| Formula | Space group | Theory | Result |
|---|---|---|---|
| Nb6MoNi | I4/mmm, no. 139 | r²SCAN | L* value 85; a* value 0.00; b* value 5; metric chroma C*ab 5 |
| Th6C3N2H | C2/m, no. 12 | r²SCAN | Th–C nearest-neighbor distance 2.54 Å; Th–N nearest-neighbor distance 2.61 Å; Th–H nearest-neighbor distance 2.70 Å |
| BaSrB12 | Fm-3m, no. 225 | r²SCAN | optical dielectric constant (real part, 633 nm) 12; optical dielectric constant (imaginary part, 633 nm) 0.63 |
| Ba2Cu2Sn | C2/c | r²SCAN | atomic volume 27.9 Å3/atom |
| CdThMo3O12 | P63/m, no. 176 | r²SCAN | Cd 4d orbital occupancy per atom 9.9; Cd 4d-band center vs. VBM (occupied states) -6.03 eV; Th 6d orbital occupancy per atom 1.3; Th 6d-band center vs. VBM (occupied states) -3.21 eV; Th 5f orbital occupancy per atom 0.5; Th 5f-band center vs. VBM (occupied states) -2.04 eV |
| Sc6RuIn5 | Cmmm, no. 65 | r²SCAN | In 5p orbital occupancy per atom 2.5; centroid of the occupied In 5p PDOS (EF = 0) -2.76 eV |
| C2H8AuClN4S2 | C2/c, no. 15 | HSE06 | calculated electronic band gap 3.95 eV |
| Cs2Y2Bi2S | I4/mmm, no. 139 | r2SCAN+rVV10 | volume-normalised absorption cross-section of a small spherical particle in water over 400–700 nm 12 μm²/μm³; volume-normalised absorption cross-section of a small spherical particle in water over 700–1350 nm 3.1 μm²/μm³ |
| RaReN3 | C2/c, no. 15 | r²SCAN | Re–N nearest-neighbor distance 1.73 Å; Ra–N nearest-neighbor distance 2.78 Å |
| LaY2HfN4 | P2/m, no. 10 | r²SCAN | mean La Bader volume 17.9 Å3; mean Y Bader volume 13.4 Å3; mean Hf Bader volume 12.0 Å3; mean N Bader volume 15.1 Å3 |
| double perovskite Sm2MgIrO6 | - | r²SCAN | m*h,b 2.6 m₀; m* of holes at 19° from the a-axis 7.3 m₀; hole eff. mass (19° from ab-plane normal) 19 m₀ |
| FeCo3 | P-1, no. 2 | r²SCAN | elastic modulus c24 -22.9 GPa; elastic modulus c25 -11.2 GPa; elastic modulus c26 -39.1 GPa; elastic modulus c34 31.5 GPa; elastic modulus c35 -31.1 GPa; elastic modulus c36 13.2 GPa |
| Ba2Mn3(SeO3)6 | P21/c | r2SCAN+U | mean atoms-in-molecules (AIM) charge on Ba 1.70 e; mean atoms-in-molecules (AIM) charge on Mn 1.78 e; mean atoms-in-molecules (AIM) charge on Se 2.06 e; mean atoms-in-molecules (AIM) charge on O -1.17 e |
| YCuS2 | P2/m, no. 10 | r²SCAN | bulk modulus divided by modulus of rigidity 1.96; longitudinal elastic wave velocity (vl) 5.21 km s⁻¹; S-wave velocity VS 2.87 km s⁻¹; Debye-averaged speed of sound 3.20 km s⁻¹; Debye characteristic temperature 349 K; glass limit of κ_lat 0.82 W/(m·K) |
| La3PS6 | Cmc21, no. 36 | r2SCAN+rVV10 | elastic modulus c11 91.8 GPa; elastic modulus c12 37.2 GPa; elastic modulus c13 28.5 GPa; elastic modulus c22 81.5 GPa; elastic modulus c23 26.6 GPa; elastic modulus c33 74.6 GPa |
| ScCoIn5 | P4/mmm | r²SCAN | volume-normalised absorption cross-section of a small spherical particle in water over 400–700 nm 11 μm²/μm³; volume-normalised absorption cross-section of a small spherical particle in water over 700–1350 nm 4.4 μm²/μm³ |
| C18H18ClN3O4 | P1, no. 1 | r2SCAN+rVV10 | C 2p orbital occupancy per atom 2.7; C 2p-band center vs. VBM (occupied states) -4.82 eV; H 1s orbital occupancy per atom 0.7; H 1s-band center vs. VBM (occupied states) -5.76 eV; O 2p orbital occupancy per atom 4.6; O 2p-band center vs. VBM (occupied states) -3.51 eV |
| Tm2Pd2In | P4/mbm, no. 127 | r²SCAN | palladium electric field gradient (Vzz) 12.3 ×10²¹ V/m²; EFG asymmetry (Pd) 0.22; magnitude of the Pd quadrupole coupling constant 196 MHz; position of the highest-frequency peak in the palladium NQR spectrum 58.1 MHz; indium electric field gradient (Vzz) 9.91 ×10²¹ V/m²; EFG asymmetry (In) 0.00 |
| Ti10CSb6 | P-31m | r²SCAN | Ti 3d orbital occupancy per atom 3.1; centroid of the occupied Ti 3d PDOS (EF = 0) -1.85 eV; C 2p orbital occupancy per atom 3.4; centroid of the occupied C 2p PDOS (EF = 0) -3.64 eV; Sb 5s orbital occupancy per atom 1.5; centroid of the occupied Sb 5s PDOS (EF = 0) -10.67 eV |
| Rb2ZnSi3O8 | P1, no. 1 | r²SCAN | calculated min. direct gap 4.56 eV |
| SrLaCuSeS2 | Cmcm, no. 63 | r2SCAN+rVV10 | formation energy -1.90 eV per atom |
| Ca2Pd4Sn3Ge | P-4m2 | r²SCAN | interband ε2 at 3 eV 4.5; interband ε2 at 5 eV 7.2 |
| CuInHfS4 | Imma, no. 74 | r²SCAN | mean Cu Bader volume 14.6 Å3; mean In Bader volume 14.8 Å3; mean Hf Bader volume 12.3 Å3; mean S Bader volume 25.6 Å3 |
| NdAgAs2 | P4/nmm, no. 129 | r²SCAN | electronic density of states at the Fermi level N(EF) 0.21 per eV per atom |